Simulation summary

| formula | symmetry | case | functional | remark | result |
|---|---|---|---|---|---|
| ordered In0.25Al0.75As | Fmm2, no. 42 | - | vdW-DF3-opt2 | doubtful: it includes the strain energy of another functional's geometry | energy difference ΔE with respect to the Pmm2 ordered configuration -3.640 meV atom⁻¹ |
| ordered Sr0.5Ca0.5Te2 | P4/nbm, no. 125 | +1.6% uniaxial deformation along [110] | r²SCAN | - | ΔE vs. the undeformed cell 2.363 meV atom⁻¹; uniaxial stress σ (positive in tension) 1.447 GPa |
| Hf2CSe MAX phase | - | - | GGA-PBEsol | - | mean atomic volume 15.4 Å³/atom |
| FeCo8 | I4/mmm | +2% uniaxial strain along [110] | GGA-PBEsol | - | mean atomic volume 10.6 Å³/atom |